Task: estimate the PBEsol with a finer k-mesh on r²SCAN+rVV10 geometries result for a hexagonal wurtzite Al0.67Sc0.33N(0001) slab between the Ti-terminated (111) surfaces of two TiN electrodes shorted together (8 cation planes thick, ordered alloy with zigzag chains of the rarer cation, rock-salt TiN strained to fit the film, single domain, with 1/3 N added for each outermost cation at its top interface, polarized toward the top interface) (remark: the same calculation in HSE06 missed its lab check; the electrode is strained by up to 5.6%).
Answer: electron SBH at the interface on the tail side of the polarization vector 0.48 eV, electron Schottky barrier height with polarization pointing toward the interface 1.35 eV, p-type Schottky barrier with polarisation pointing away from the interface 2.40 eV and p-type SBH (polarization into the interface) 1.53 eV

Q: What does LDA on r²SCAN+rVV10 geometries give for a short-circuited Pt(001)/BaTiO3(001)/Pt(001) capacitor with a tetragonal P4mm film (17 cation planes thick, ending in BaO, at -2% biaxial strain, fcc Pt strained to fit the film, abrupt single-domain model) (remark: the same calculation in HSE06 missed its lab check; a band edge may be pinned at the Fermi level)?
A: The electron SBH at the interface on the tail side of the polarization vector is 0.24 eV, the electron Schottky barrier height with polarization pointing toward the interface is 0.63 eV, the p-type Schottky barrier with polarisation pointing away from the interface is 1.58 eV and the p-type SBH (polarization into the interface) is 1.19 eV.

Task: estimate the HSE06 band edges on the r²SCAN+rVV10 line-up result for wurtzite Al0.67Sc0.33N(0001) sandwiched between short-circuited Zr-terminated ZrB2(0001) electrodes (8 cation planes thick, ordered alloy with zigzag chains of the rarer cation, AlB2-type ZrB2 strained to fit the film, abrupt single-domain model) (remark: this method missed its lab check; carriers spilled into the film in r2SCAN+rVV10, so barriers and fields reflect a pinned band edge, not the interface).
Answer: electron SBH at the interface on the tail side of the polarization vector -0.04 eV, electron Schottky barrier height with polarization pointing toward the interface 1.50 eV, p-type Schottky barrier with polarisation pointing away from the interface 4.39 eV and p-type SBH (polarization into the interface) 2.84 eV

Q: What does HSE06 band edges on the r²SCAN+rVV10 line-up give for the WSi2(110)/w-GaN(0001)/WSi2(110) heterostructure under short-circuit boundary conditions (8 cation planes thick, tetragonal WSi2 strained to fit the film, abrupt single-domain model) (remark: this method missed its lab check; the electrode is strained by up to 6.1%; an electrode reconstructed; in GaN, electron barriers came out too high and hole barriers too low)?
A: The electron SBH at the interface on the tail side of the polarization vector is 0.86 eV, the electron Schottky barrier height with polarization pointing toward the interface is 1.78 eV, the p-type Schottky barrier with polarisation pointing away from the interface is 2.37 eV and the p-type SBH (polarization into the interface) is 1.45 eV.

Q: What does PBEsol with a finer k-mesh on r²SCAN+rVV10 geometries give for an orthorhombic (Pca2_1) Hf0.5Zr0.5O2(111) ferroelectric capacitor with Ru(0001) electrodes at zero bias (6 cation planes thick, ordered alloy, hcp Ru strained to fit the film, abrupt single-domain model, polarization counted from cubic fluorite, with 1/2 O removed for each outermost cation at its top interface, polarized toward the top interface) (remark: the same calculation in HSE06 missed its lab check)?
A: The electron SBH at the interface on the tail side of the polarization vector is 1.48 eV, the electron Schottky barrier height with polarization pointing toward the interface is 1.34 eV, the p-type Schottky barrier with polarisation pointing away from the interface is 2.54 eV and the p-type SBH (polarization into the interface) is 2.67 eV.

Task: estimate the r²SCAN+rVV10 result for an MFM capacitor at V = 0 (film: Pca21 Hf0.5Zr0.5O2 (001), both electrodes: TiN (111) with Ti termination) (8 cation planes thick, ordered alloy, rock-salt TiN strained to fit the film, abrupt single-domain model, polarization counted from cubic fluorite, with 1 O removed for each outermost cation at its top interface, polarized toward the top interface) (remark: the same calculation in HSE06 missed its lab check; a band edge is near the Fermi level in r2SCAN+rVV10, so carriers may spill into the film).
Answer: electron SBH at the interface on the tail side of the polarization vector 0.82 eV, electron Schottky barrier height with polarization pointing toward the interface 0.16 eV, p-type Schottky barrier with polarisation pointing away from the interface 3.75 eV and p-type SBH (polarization into the interface) 4.42 eV

Task: estimate the LDA on r²SCAN+rVV10 geometries result for a short-circuited W(110)/wurtzite Al0.67Sc0.33N(0001)/W(110) capacitor (8 cation planes thick, ordered alloy with zigzag chains of the rarer cation, bcc W strained to fit the film, abrupt single-domain model) (remark: the same calculation in HSE06 missed its lab check).
Answer: electron SBH at the interface on the tail side of the polarization vector 0.73 eV, electron Schottky barrier height with polarization pointing toward the interface 1.18 eV, p-type Schottky barrier with polarisation pointing away from the interface 2.09 eV and p-type SBH (polarization into the interface) 1.63 eV

Q: What does TASK on r²SCAN+rVV10 geometries give for a shorted capacitor of tetragonal (P4mm) BaTiO3 (001) between RuO2-ended SrRuO3(001) electrodes (17 cation planes thick, ending in BaO, cubic perovskite SrRuO3 strained to fit the film, abrupt single-domain model, with Sr in place of all the outermost cations at its top interface, polarized toward the top interface) (remark: the same calculation in HSE06 missed its lab check; sensitive to spin)?
A: The electron SBH at the interface on the tail side of the polarization vector is 1.29 eV, the electron Schottky barrier height with polarization pointing toward the interface is 0.47 eV, the p-type Schottky barrier with polarisation pointing away from the interface is 1.31 eV and the p-type SBH (polarization into the interface) is 2.14 eV.